{"formula": "Na2Cd3S6", "sg": "P1", "xc": "r2SCAN+rVV10", "net spin moment [Bohr magnetons per atom]": 0.00}
{"formula": "Ta(CN2)N", "sg": "C2/m", "xc": "r2SCAN+rVV10", "net spin moment [Bohr magnetons per atom]": 0.00}
{"formula": "HfRhAg3O5", "sg": "Cmc21, #36", "xc": "r2SCAN meta-GGA", "net spin moment [Bohr magnetons per atom]": 0.00}
{"formula": "CuSc2TaN4", "sg": "Pbca", "xc": "r2SCAN meta-GGA", "net spin moment [Bohr magnetons per atom]": 0.00}
{"formula": "TiPdO2", "sg": "Pmm2, #25", "xc": "r2SCAN+U", "remark": "the magnetic order is undecided", "net spin moment [Bohr magnetons per atom]": 0.03}
{"formula": "Fe2MoB4", "sg": "Immm, #71", "xc": "r2SCAN meta-GGA", "net spin moment [Bohr magnetons per atom]": 0.00}
{"formula": "KPd6TiS8", "sg": "Pm-3", "xc": "r2SCAN meta-GGA", "net spin moment [Bohr magnetons per atom]": 0.00}
{"formula": "Sn3CuFe2Hf3", "sg": "P-62m, #189", "xc": "r2SCAN meta-GGA", "net spin moment [Bohr magnetons per atom]": 0.00}
{"formula": "Mo3InN5", "sg": "P4/mmm, #123", "xc": "r2SCAN meta-GGA", "net spin moment [Bohr magnetons per atom]": 0.00}
{"formula": "RuCo3Lu4O14", "sg": "R-3m, #166", "xc": "r2SCAN+U", "net spin moment [Bohr magnetons per atom]": 0.00}
{"formula": "La2Cr2B3", "sg": "Pmma", "xc": "r2SCAN meta-GGA", "net spin moment [Bohr magnetons per atom]": 0.00}
{"formula": "Zr2SrAs3", "sg": "P-3m1, #164", "xc": "SCAN", "net spin moment [Bohr magnetons per atom]": 0.00}
{"formula": "Bi2Sb2PoTe2", "sg": "R-3m", "xc": "r2SCAN+rVV10", "net spin moment [Bohr magnetons per atom]": 0.00}
{"formula": "IrAlCaNaO6", "sg": "P4/n, #85", "xc": "r2SCANh", "net spin moment [Bohr magnetons per atom]": 0.00}
{"formula": "famatinite Cu3SbS4", "xc": "r2SCAN meta-GGA", "net spin moment [Bohr magnetons per atom]": 0.00}
{"formula": "InPd3Si4", "sg": "Imm2, #44", "xc": "r2SCAN meta-GGA", "net spin moment [Bohr magnetons per atom]": 0.00}